At the vdW-DF-C09 level, La2SiBr2 (P-3m1) shows a volume per atom of 31.6 Å3/atom.
According to HSE06, O4SnV (No. 31) has a volume per atom of 12.1 Å3/atom.